DFT results

When the monoclinic ThCN(2 0 -1) surface [C2/m, No. 12] is calculated with r2SCAN meta-GGA (remark: on (20−1), N next to Th, H to N), the NH3 dissociated-state energy with the fragments next to each other (r2SCAN meta-GGA) is -1.00 eV.
We ran r2SCAN meta-GGA on the (112) surface of PrAu2Al2 [P4/nmm] (remark: on (112), nearest to Al) and found that its NH3 dissociated-state energy with the fragments next to each other (r2SCAN meta-GGA) is -1.84 eV.
We ran r2SCAN meta-GGA on the orthorhombic Sc3TaN4(2 0 1) surface [Cmmm, No. 65] (remark: on (201), N next to Ta, H to N) and found that its NH3 dissociated-state energy with the fragments next to each other (r2SCAN meta-GGA) is -0.33 eV.